Computed values

Compound & Space group & System & Functional & Remark & Result \\
\hline
O vacancy near the interface of nitrided SiO2 on 4H-SiC(11-20) & - & 4.6 Å from interface 1 in a-SiO$_2$, coordinated by 2 Si & HSE & one site in one model; shallow levels aren't counted & stable charge state q for all Fermi levels in the 4H-SiC gap 0.00 e \\
HfSiO$_4$ & I4$_1$/amd, no. 141 & B$_\text{Si}$-P$_\text{Si}$ associate, charge +1, spin 1/2, about Cs symmetry, nucleus: O with 1 B at 1.46 Å and 2 Hf at 2.15 to 2.20 Å, 2.5 Å from the atom with the most spin, mean of 2 alike & r2SCAN on HSE06 geometries & - & ¹⁷O quadrupolar coupling constant C$_Q$ -3.44 MHz; net unpaired spin inside the atomic Voronoi polyhedron 0.070 electrons \\
Pt(MeCp)Me3 adsorbed on fluorinated rutile TiO2(110), with 5.2 terminal F and 5.2 bridging F per nm² & - & undissociated, 0.87 molecules/nm² & r2SCAN+rVV10 & not checked against measurements; the gap nearly closes, so it's sensitive to the cell and method; depends on the slab's thickness; the surface is metastable, as it has a lower form & adsorbate binding energy E$_b$ (more negative = stronger binding) -0.93 eV \\
TaB$_2$ & P6/mmm, no. 191 & niobium diffusion by exchange with a vacancy, Ta-site substitutional–vacancy pair, vacancy also on the Ta site & PBEsol on r2SCAN geometries & not checked against measurements; activation energies built on it missed their lab check & in-plane migration barrier, (001) plane 6.43 eV; E$_m$ (3D), upper bound 8.76 eV; highest saddle-point energy for solute jumps, relative to the most stable solute–vacancy pair 6.25 eV \\
bixbyite In2O3 & Ia-3 & interstitial H next to interstitial O, net spin 1 μB at charge +2 and 0 μB at charge +1, in a metastable form at charge +1 & HSE & the pair isn't bound at some charges; such barriers missed their lab check, and real ones can be far lower & classical electron-capture energy barrier from the crossing of the configuration-coordinate curves, initial charge +2 0.02 eV \\
Pb-substituted InAs (F-43m, In-site dopant fraction 6.25%, dopant concentration 1.1×10²¹ cm⁻³) & - & regular array of uncharged dopant atoms, r2SCAN+rVV10-optimized cell of the undoped host, spin-orbit effects omitted & r²SCAN & not checked against measurements; its carriers are neither clearly free nor bound & magnetic moment per dopant atom 0.52 μ_B; magnetic moment of the lead atom 0.06 μ_B; magnetic moment on the neighbours of Pb 0.19 μ_B \\
thermal ALD of MoSi2 on Si-terminated hexagonal MoSi2(10-11) from MoH2Cp2, then SiH4, then H2 & - & doses: 10 Pa for 2 s then 100 Pa for 10 s then 100 Pa for 10 s, with 5 s purges & a mean-field microkinetic model on r2SCAN+rVV10//rev-vdW-DF2 (worse than guessing on published processes) & this model missed its lab check; growth from the precursor alone may be false; the model has no sink for the precursor's carbon, so any that stays limits growth; no growth of MoSi2, with solid SiC favoured; that may be false, as this functional puts deposition too far uphill & net areal density of Mo atoms added per cycle at 200 °C 0.00 atoms/nm²; net areal density of Si atoms added per cycle at 200 °C 0.00 atoms/nm²; net areal density of Mo atoms added per cycle at 300 °C 0.00 atoms/nm²; net areal density of Si atoms added per cycle at 300 °C 0.00 atoms/nm² \\
interstitial H near the interfaces of the ZrO$_2$/SiO$_2$ stack on Si(001) & - & at 2.1 Å from interface 2 into a-SiO$_2$ (first a-SiO$_2$/ZrO$_2$ interface), q = +1: bonded to 1 O, q = -1: bonded to 1 Zr & HISS & one site in one model; the same calculation in HSE06 missed its lab check & defect level (+1/-1) above E$_V$ of silicon 0.49 eV \\
the gas-phase dissociative electron attachment e⁻ + BMe2(dmp) → BMe(dmp) + CH3⁻ & - & dmp: 3-dimethylaminopropyl & CCSD(T)//ωB97X-D3(BJ) & not checked against measurements & thermochemical threshold at 0 K 4.00 eV \\
gas-phase dissociation Mo(CO)5(py)⁺ → Mo(CO)4(py)⁺ + CO & - & py: pyridine & ωB97M-V//ωB97X-D3(BJ) & not checked against measurements; far from the other functionals & ΔE$_{diss}$(0 K) 1.36 eV \\
gaseous AsMe2(OSiMe3) & - & name: dimethyl(trimethylsiloxy)arsine & ωB97M-V//ωB97X-D3(BJ) & not checked against measurements & VIE 8.64 eV; IP_ad 7.96 eV \\
Zr in place of one Pt atom 1.0 Å below the Si-terminated PtSi(011) surface & - & axes b < a < c & BEEF-vdW on rescaled rev-vdW-DF2 geometries & the same calculation in rev-vdW-DF2 missed its lab check on pure metals & reaction energy ΔE for host + Zr(s) → Zr-substituted host + Pt(s) 0.47 eV; energy of the impurity at this site relative to the same kind of site 4.0 Å deep (negative means more stable here) -0.08 eV \\
amorphous In-Ga-Zn oxide (In:Ga:Zn = 5:1:3) & - & O atom (neighbours Zn at 1.98 Å (which has 4 O), In at 2.18 Å (5 O), In at 2.23 Å (6 O), In at 2.29 Å (5 O); 2.73 Å from the defect) at an O vacancy with one H 2.4 Å away (charge 0; as H on metal; the missing O was bonded to 2 In, 1 Ga and 1 Zn; the metals nearest to the vacant site are In at 2.0 Å, In at 2.0 Å, In at 2.6 Å, In at 3.3 Å and Ga at 3.5 Å) & HSE06 on r2SCAN geometries & not checked against measurements; a learned potential made the glass; the structure isn't a minimum in HSE06; it may ionize in a larger cell; this form is never the stable one in HSE06 & A$_{iso}$(¹⁷O) -113 MHz; smallest-magnitude principal value of the ¹⁷O hyperfine tensor -102 MHz; intermediate-magnitude ¹⁷O A-tensor principal component -103 MHz; principal value of A(¹⁷O) with the largest magnitude -134 MHz \\
amorphous gallium zinc oxide with an atomic Ga:Zn ratio of 1:2 & - & Zn atom (neighbours O at 1.94, 1.96, 2.05 and 2.14 Å; nearest metal Ga at 2.89 Å; 5.11 Å from the defect) at an O vacancy with one H 2.9 Å away (charge 0; as H on metal; the missing O was bonded to 1 Ga and 3 Zn; the metals nearest to the vacant site are Zn at 1.7 Å, Zn at 1.9 Å, Ga at 3.4 Å, Zn at 3.4 Å and Ga at 3.6 Å) & LAK on r2SCAN geometries & not checked against measurements; a learned potential made the glass; the isotropic part lacks core polarization; this form is never the stable one in HSE06 & Fermi contact term a$_{iso}$ for ⁶⁷Zn 7.4 MHz; ⁶⁷Zn HFC tensor principal value of least magnitude 7.1 MHz; principal value of A(⁶⁷Zn) with the second-largest magnitude 7.2 MHz; ⁶⁷Zn hyperfine coupling A$_{zz}$ (largest-magnitude principal value) 7.9 MHz \\
bare p(2×2) buckled-dimer (100) surface of germanium modified by adding 4.7 HCl per square nanometer & - & recoil ejection of H from the surface, hydrogen at a depth of 0.50 Å from the slab's highest atom, attached through 1 H–Ge bond, recoiling perpendicularly outward, 0 K, 1.28 nm² cell & PBEsol on r2SCAN geometries & the same calculation in r2SCAN missed its lab check on differences between elements' cohesive energies & frozen-geometry removal energy E$_{rem}$ of neutral H 3.24 eV \\
α-cristobalite SiO$_2$(101) slab with single (Q3) silanols at a coverage of 4.9 nm⁻² & - & O atom (in ClH2NOV; bonded to V; accepting 2 H bonds from O) of the adsorbed product of the step O-VOCl2* + NH3 → O-VOCl(NH2)* + HCl (earlier: VOCl3 binds at O-H and loses Cl as HCl), areal coverage of 0.61 per square nanometer & PBEsol ΔSCF on r2SCAN+rVV10 geometries & its lab check passed, but had no case like this; the product may have lower forms & binding energy E$_b$ of the oxygen 1s level with respect to the vacuum level of the surface without adsorbates (calibrated to one measured line) 537.40 eV; binding energy offset of the oxygen 1s photoemission peak from the substrate's own peak -0.54 eV \\
AlN(0001) with three F for every four top Al atoms & - & recoil ejection of AlF from the surface, whole-group outward normal kick of AlF (shared ligands counted), surface bonds 3 Al-N + 1 F-Al, Al depth 1.81 Å below the highest atom, 1.00 nm² cell at 0 K & r²SCAN & - & pre-recoil average Bader net charge of the nitrogen atoms bonded to it -2.36 e \\
Si(111)-(2×2) with adatoms and rest atoms and 7.8 HCl nm⁻² adsorbed on the initially clean surface & - & removal of one surface atom as SiCl3(g), lateral cell area of 1.53 nm² & rev-vdW-DF2//r2SCAN+rVV10 & not checked against measurements; a rebuilt layer, which a real surface needn't reach; an upper bound & E$_{rem}$, lowest value among the sites found, any ligands sourced from the surface 2.66 eV \\
clean Ir(111) single-crystal surface & - & ordered monolayer of the thiol C10H5F17S (R-SH → RS* + ½ H2, R = 1H,1H,2H,2H-perfluorodecyl), 2-molecule cell, 3.14 molecules/nm² & r2SCAN+rVV10 on rev-vdW-DF2 geometries & not checked against measurements; a thicker slab probably binds a little more strongly & energy change per molecule on reaction of the gas with the uncoated surface (negative if energy is released) -2.72 eV \\
Pb-alloyed RP Sr$_5$Ti$_4$O$_{13}$ (1 Sr → Pb per 2 f.u.) & - & stress-free cell, P1, ideal RP setting with a ≤ b & r2SCAN+rVV10 & this method missed its lab check; the cell is polar, so this may be a frozen ferroelectric's response & wavenumber of the soft transverse optical phonon polarised along a 52 cm-1; soft phonon frequency for polarization along b 47 cm-1; soft-mode frequency along the c axis 81 cm-1; Δε$_{soft}$/ε$_{ion}$ along a 0.24; soft-mode fraction of the ionic dielectric constant along b 0.53; soft-mode share of the c-axis lattice permittivity 0.14 \\
gas-phase reaction Ta(N(CH$_3$)$_2$)5 + H$_2$O$_2$ → Ta(N(CH$_3$)$_2$)4(OOH) + HN(CH$_3$)$_2$ & - & - & transition-state theory with Eckart tunneling on PW6B95-D3(BJ)//ωB97X-D3(BJ) & the same calculation in ωB97M-V missed its lab check on rates; part of the path wasn't followed, so the barrier may be higher; overstated, as the saddle lies below the reactants & log10 of the high-pressure-limit rate constant (cm³ molecule⁻¹ s⁻¹) at 100 °C -12.1; log10 of the high-pressure-limit rate constant (cm³ molecule⁻¹ s⁻¹) at 200 °C -12.8; log10 of the high-pressure-limit rate constant (cm³ molecule⁻¹ s⁻¹) at 300 °C -13.2; log10 of the high-pressure-limit rate constant (cm³ molecule⁻¹ s⁻¹) at 400 °C -13.4 \\
sinoite (Si$_2$N$_2$O) & - & Al$_\text{Si}$-Al$_\text{Si}$ associate, charge -1, spin 1/2, about C1 symmetry, nucleus: Si with 1 O at 1.62 Å and 3 N at 1.71 to 1.73 Å, 1.73 Å from the atom with the most spin & PBEsol on HSE06 geometries & - & net unpaired spin inside the atomic Voronoi polyhedron 0.005 electrons \\
W/TaN/W trilayer of bcc W(110) and N-terminated rock-salt TaN(111), 7 atomic planes thick & - & written from the bottom layer up, lattice-matched with 6:5:6 surface cells, strains up to 1.3%, close-packed rows misoriented by 19° at the lower interface and 19° at the upper & RPBE & the same calculation in r2SCAN missed its lab check; an idealized interface & W$_{adh}$ between the lower W slab and TaN 1.95 J m-2 \\
rhombohedral LaAlO3 & R-3c & interstitial H, charge -1, Ci symmetry & RPBE at r2SCAN's lattice & - & average H–La bond length (2 bonds of the defect H, 80-site supercell, single k-point) 1.936 Å \\
CdTe & F$\bar{4}$3m, no. 216 & (110)[1$\bar{1}$0] shear loading, all other σ$_{ij}$ = 0 & r²SCAN & - & relative volume change at 42% shear strain -7.3 %; relative volume change at 45.5% shear strain -8.5 % \\
vacancy-compensated Nd-doped Pca2₁ ZrO$_2$, Nd on 6.25% of cation sites and vacancies on 1.56% of O sites & - & (001) film with ε$_{xx}$ = ε$_{yy}$ = 0% in the film plane, one quasirandom Zr$_{30}$Nd$_2$O$_{63}$ supercell, monodomain, index 1 for the long axis, index 3 for the polarization direction relative to fluorite & LDA & not checked against measurements & piezoelectric constant e$_{33}$ -1.86 C m⁻²; piezoelectric constant e$_{31}$ -0.97 C m⁻²; piezoelectric constant e$_{32}$ -1.71 C m⁻²; piezoelectric constant e$_{15}$ -0.14 C m⁻²; piezoelectric constant e$_{24}$ 0.76 C m⁻² \\
periodic bulk crystal of LaCl$_3$ & P63/m & etch reaction LaCl3(s) + 3 CH3SH(g) → La(SCH3)3(g) + 3 HCl(g) & rev-vdW-DF2//r2SCAN+rVV10 & only r2SCAN+rVV10 has a lab check's verdict & net reaction energy per atom removed 5.66 eV \\
Al$_2$O$_3$/4H-SiC(0001) & - & O vacancy (charge +2; 5.3 Å into the amorphous Al2O3 from the interface at the C face (000-1) of 4H-SiC; nearest its centre are Al at 2.0 Å, O at 2.2 Å and O at 2.5 Å) in a stack & PBEsol on HSE06 geometries & atoms' shifts narrowly missed their lab check; one small model of the interface; includes a wider rearrangement of the stack & change in initial-state Al 2p binding energy caused by the defect at one atom 2.0 Å from its centre 0.81 eV; change in initial-state O 1s binding energy caused by the defect at one atom 2.2 Å from its centre 0.82 eV; change in initial-state O 1s binding energy caused by the defect at one atom 2.5 Å from its centre 0.88 eV; initial-state contribution to the defect-induced O 1s binding-energy shift ΔE$_B$ of an individual atom 2.6 Å from the defect center (algebraically lower of 2 distinct shifts at that distance) 0.55 eV; defect-induced O 1s BE shift without final-state effects (one atom 2.6 Å from the defect center, higher signed value of the 2 site types there) 0.71 eV; change in initial-state Al 2p binding energy caused by the defect at one atom 2.6 Å from its centre 0.45 eV \\
gaseous Mg(EtCp)(NH2) & - & name: amido(ethylcyclopentadienyl)magnesium & binary-encounter-Bethe (BEB) theory on G0W0 levels//ωB97X-D3(BJ) & not checked against measurements & total electron-impact ionization cross section at 10 eV 0.806 Å²; total electron-impact ionization cross section at 12 eV 1.95 Å²; total electron-impact ionization cross section at 15 eV 4.57 Å²; total electron-impact ionization cross section at 20 eV 9.73 Å²; total electron-impact ionization cross section at 30 eV 17.0 Å²; total electron-impact ionization cross section at 50 eV 22.6 Å² \\
the reaction Rh(EtCp)(chd)* → Rh(EtCp)* + chd* on Rh(211) precovered with 7.9 NH per nm² & - & 1.78 nm² cell, chd: 1,3-cyclohexadiene & harmonic transition-state theory on rev-vdW-DF2 & this method missed its lab check on clean surfaces' barriers; any barrier to entering the layer is left out; may be too fast, as any rise to the separated fragments isn't counted & log10 of the reactive sticking coefficient at 300 °C, neglecting site blocking by the layer -5.8 \\
N dangling bond (backed by two Si) with added F near the interface of Si$_3$N$_4$ on the polar faces of GaN & - & Si$_3$N$_4$/GaN interface #2 (N-polar, (000$\bar{1}$)), 1.8 Å on the amorphous Si$_3$N$_4$ side & HSE & one site in one model; the site was built around H, so may be tight; a lower structure may be missing; the passivant doesn't stay bonded at the defect; the defect moves or rebonds away from this site; not checked against measurements & energy gained by binding F, relative to interstitial F 4.7 Å into a-Si$_3$N$_4$, for E$_F$ at the centre of the GaN gap 0.59 eV; F binding energy, E$_F$ at the bottom of the GaN conduction band, reference interstitial F 4.7 Å into amorphous Si$_3$N$_4$, positive when bound 0.41 eV \\
aqueous-phase oxidation of SiF$_2$-Si at its Si-Si bond (edge site, H-passivated Si10 cluster, (100) model) by H$_2$O$_2$ with F⁻ & - & microsolvated by 3 additional waters, 1 M etchant with its components preassociated, oxidation via a stepwise route & LC-ωPBE-D3(BJ)/SMD//B3LYP-D4 & this method missed its lab check & Gibbs free energy of the reactant complex relative to the separated reactants at 25 °C 8.6 kJ mol⁻¹; Gibbs energy of activation Δ‡G for TS1 measured from the isolated reactants (formation of the Si-F bond, 25 °C) 12.5 kJ mol⁻¹; ΔG of the adduct intermediate with respect to the separate reactants at 25 °C -10.0 kJ mol⁻¹; Gibbs energy of the second transition state relative to the separated reactants (2 Si-O bonds form, Si-Si breaks, O-O breaks and 3 H transfers, 25 °C) 80.8 kJ/mol; Gibbs free energy change from the separated reactants to the product complex at 25 °C -520.3 kJ mol⁻¹ \\